DFT results

fragmentation Ta(NH3)Cl2(a) → TaCl2(a) + NH3(a) on (10-11)-oriented ε-TaN with nitrogen termination / harmonic transition-state theory on RPBE//rev-vdW-DF2 (remark: the barrier may be too low, as DFT didn't follow the whole path) / lg(k_fwd/s⁻¹) at 200 °C 7.5 / lg(k_fwd/s⁻¹) at 300 °C 8.3 / lg(k_fwd/s⁻¹) at 400 °C 8.9 / log₁₀(k_−1/s⁻¹), reverse step, per site with θ = 1 for each reacting adsorbate, T = 300 °C 3.6
the gas-phase ion-pair formation e⁻ + Zn(SiH3) → Zn⁺ + SiH3⁻ + e⁻ / r2SCAN-D4//ωB97X-D3(BJ) (remark: not checked against measurements) / thermodynamic threshold (T = 0 K) 8.85 eV
tetragonal barium titanate in P4mm, C incorporated on the Ba sublattice (CBa) / DD-RSH-CAM (remark: the perfect host is probably unstable at 0 K) / (+2/0) charge transition level above the VBM 3.92 eV / (+2/0) charge transition level below the CBM 0.43 eV
reduced-density amorphous InGaZnO4 (ρ = 5.24 g cm⁻³), O atom (neighbours Ga at 1.82 Å (which has 3 O), Zn at 1.86 Å (3 O), In at 2.24 Å (5 O); 2.65 Å from the defect) at an O vacancy holding one H (charge +1; as H on metal; the missing O was bonded to 2 Ga and 2 Zn; nearest metals Ga at 1.8 Å, Ga at 1.9 Å, Zn at 2.6 Å, Zn at 3.3 Å and Zn at 3.6 Å) / r2SCAN ΔSCF (remark: not checked against measurements; a learned potential made the glass; without the cell's charged background, about 0.2 eV higher per unit of positive charge) / O 1s core-level binding energy shift relative to the O average in the defect-free film 0.41 eV
reaction cyclo[C(CH2CH3)CH(O)CHCHCHCH]* → PhEt* + O* on Ru(10-15), PhEt: ethylbenzene / rev-vdW-DF2 (remark: not checked against measurements) / reaction energy for separately adsorbed reactants and products -1.45 eV
N-decorated O vacancy near the interface of amorphous Al2O3 on amorphous InGaZn4O7, distance from interface 1 into the amorphous Al2O3: 0.7 Å / r2SCAN (remark: one site in one model; includes a wider rearrangement of the stack; not checked against measurements) / N binding energy at fixed charge state q = +1 (free-atom reference, positive = bound) 3.57 eV / N binding energy at fixed charge state q = 0 (free-atom reference, positive = bound) 5.74 eV
β-Si3N4 in P63/m, vacancy of Si, charge -4, atom: Si with 4 N at 1.58 to 1.81 Å, part of the defect / PBEsol ΔSCF on r2SCAN geometries (remark: such values missed their lab check; the frozen core may make Si's shifts 10 to 20% too large) / change in silicon 2p binding energy from its perfect-crystal value -2.80 eV
α-quartz silica in P3221, defect pair of C incorporated on the O sublattice and Hf incorporated on the Si sublattice (CO–HfSi), defect charge +1, C1 point symmetry / PBEsol at r2SCAN's lattice / C-O bond distance at the defect site 1.354 angstrom
TiAlN2 in I41/amd, Na hopping between interstitial positions, alloy with ordered site occupancies / r2SCAN / QTAIM (Bader) net atomic charge of Na at the saddle point 0.71 e / magnetic moment of Na at the transition state 0.0 μ_B / relaxation volume at the saddle point 19.9 Å³ / closest Na-N contact in the saddle-point configuration 1.95 angstrom / closest Na-Ti contact in the saddle-point configuration 2.14 angstrom / closest Na-Al contact in the saddle-point configuration 2.20 angstrom
gas-phase dissociative ionization e⁻ + TiCp(NH2)3 → TiCp(NH2)2⁺ + NH2 + 2 e⁻ / r2SCAN-D4//ωB97X-D3(BJ) (remark: not checked against measurements) / thermodynamic threshold (T = 0 K) 9.31 eV
H⁻ production by DEA to gas-phase BH(NH2) with B(NH2) as the neutral fragment / ωB97M-V//ωB97X-D3(BJ) (remark: not checked against measurements) / thermodynamic threshold (T = 0 K) 2.09 eV
gaseous VO(OH), name: hydroxooxovanadium / ωB97M-V//ωB97X-D3(BJ) / V 3d contribution to the hole orbital after ionisation without geometry relaxation 94 % / r_rms of the orbital vacated on vertical ionisation 0.9 angstrom
the gas-phase dissociation YH2⁻ → YH + H⁻ / ωB97M-V//ωB97X-D3(BJ) (remark: not checked against measurements) / D(0 K) 2.63 eV
gaseous IrMeF, name: fluoro(methyl)iridium / B2GP-PLYP-D3(BJ)//ωB97X-D3(BJ) (remark: a ground state's spin is unsure) / Eel(quartet) − Eel(doublet) 0.21 eV
breaking of the Ga-P bond in a cluster model of GaP, Ga(OH)2(H2O)-PH2, on reaction with HF in the aqueous phase, 1 M etchant, 2 more waters treated explicitly, bond from the metal to the incoming group forms first / r2SCAN-D4/SMD//B3LYP-D4 (remark: this method missed its lab check; in ωB97M-V/SMD it lies below a neighboring minimum, so is no barrier from that side; includes the metal's uptake of water; the metal may hold too few waters) / Gibbs free energy change from the isolated reactants to transition state 3 (gallium–phosphorus bond scission) at 25 °C -21.1 kJ mol⁻¹
gaseous SeMe(CF3)⁺, doublet, cation of: methyl(trifluoromethyl)selenium / ωB97X-D3(BJ) / minimum center–ligand bond length r(Se–C) 1.911 angstrom / maximum centre-to-ligand Se–C distance 2.028 angstrom / angle C-Se-C 97 °
gas-phase reaction SiMe3(NHMe) → SiMe3 + NHMe / a collision-limit estimate on CCSD(T)//PBE0-D3(BJ) (remark: not checked against measurements) / log10 k∞ (s⁻¹), upper bound, 200 °C -28.0 / log10 k∞ (s⁻¹), upper bound, 300 °C -19.9 / log10 k∞ (s⁻¹), upper bound, 400 °C -14.1
4H-silicon carbide, defect pair of a H interstitial defect and an O interstitial defect (H_i–O_i), 4H polytype, charge +1, on the C site with 4 Si at 1.88 to 1.90 Å, atom: C with 1 H at 1.09 Å, 1 O at 1.42 Å and 2 Si at 1.83 to 1.84 Å, 1.1 Å from the defect / r2SCAN / C Bader charge q (ground state) -0.83 e / change in C Bader charge relative to the perfect crystal 1.90 e
reaction Rh(Me-amd)(CO)2* → Rh(CH3NC(CH3)NCH2)(CO)2* + H* on Rh(111), Me-amd: N,N'-dimethylacetamidinate / harmonic transition-state theory on RPBE//rev-vdW-DF2 / lg(k_fwd/s⁻¹) at 200 °C 10.9 / lg(k_fwd/s⁻¹) at 300 °C 11.5 / lg(k_fwd/s⁻¹) at 400 °C 11.9 / log10 of the reactive sticking coefficient at 300 °C -0.7
hydroxylated monoclinic ZrO2 (-111) surface with a bridging OH density of 4.5 nm⁻², bis(ethylcyclopentadienyl)ruthenium adsorbed on a full inhibitor layer of butanethiol (bound by BuSH + OH* → C4H9S* + H2O; 3.0 per nm²), less one molecule per cell,, 1.33 nm² surface unit cell / transition-state theory on ωB97M-V//r2SCAN+rVV10 (remark: not checked against measurements; with estimated vibrations) / Arrhenius activation energy Ea,des for desorption of the intact molecule, T = 250 °C 1.13 eV / log10 k_des (k_des in s⁻¹) for desorption of the intact molecule at 150 °C 4.7 / log10 k_des (k_des in s⁻¹) for desorption of the intact molecule at 250 °C 7.3 / log10 k_des (k_des in s⁻¹) for desorption of the intact molecule at 350 °C 9.1
inward migration of hydrogen at the Co/Si-terminated (100) surface of CoSi, H_ads → H_sub for the weakest-bound of 8 adatoms per cell (10.3 atoms nm⁻²), minimum-energy sites, subsurface site taken within the first 2.15 Å, coadsorbates staying on the surface / RPBE on rescaled rev-vdW-DF2 geometries (remark: not checked against measurements; metastable, as a structure with two adatoms bonded lies lower) / overall energy barrier without zero-point correction 0.91 eV
the reaction Ti(CH3CH(CH3)O)2(NH2)* → Ti(CH3CH(CH3)OH)(CH3CH(CH3)O)(NH)* on N/Ti-terminated TiN(100) / r2SCAN+rVV10//rev-vdW-DF2 (remark: this method puts whole depositions too far uphill) / reaction energy for separately adsorbed reactants and products 1.78 eV
non-crystalline HfO2 layer over a non-crystalline In2O3 underlayer, O atom (bonded to 1 H at 0.97 Å and 2 In at 2.17 to 2.18 Å; bonded to the added H; 5.6 Å into the amorphous In2O3 from the interface) at an O vacancy with added 2 H (charge +4; 2.1 Å into the amorphous In2O3 from the interface) in a stack / r2SCAN ΔSCF on HSE06 geometries (remark: atoms' shifts narrowly missed their lab check; one small model of the interface; the passivant doesn't stay bonded at the defect) / O 1s core-level shift relative to the same atom in the defect-free structure 3.00 eV
freestanding (101)-oriented Hf0.5Zr0.5O2 thin film 12 cation layers thick, cut from the ferroelectric orthorhombic Pca2_1 phase, polar axis [001], Hf planes alternating with Zr planes, 1×2 cell, 1 × (O²⁻ adsorbed on the + face, O²⁻ removed from the − face) per 74 Å² cell / PBEsol on r2SCAN+rVV10 geometries (remark: not checked against measurements) / γ_surf (mean of both faces) 1.7 J m⁻² / energy with respect to the bulk monoclinic (P21/c) phase 381.2 meV per cation / energy of the uncleaved crystal above the bulk monoclinic phase (space group P21/c) 55.2 meV per cation / total-energy difference from the pristine slab per charge pair introduced at the surfaces (negative = stabilizing) -2.230 eV / vacuum level of the positively polarized surface relative to the negatively polarized surface 0.85 eV